Calculated properties

formula	system	theory	C_Q(⁶⁹Ga) [MHz]	electric field gradient asymmetry parameter	net spin within the atom's Voronoi cell [electrons]	atomic p spin population ρ_p (PAW sphere) [electrons]	d-orbital spin population in the atom's PAW sphere [electrons]
wurtzite GaN	Ca-on-Ga substitution neighboring an As-on-N substitution, charge +2, spin 1/2, about C1 symmetry, nucleus: Ga with 3 N at 1.90 to 1.94 Å and 1 As at 2.38 Å, 2.38 Å from the atom with the most spin	HSE06	33.9	0.32	0.043	0.022	0.009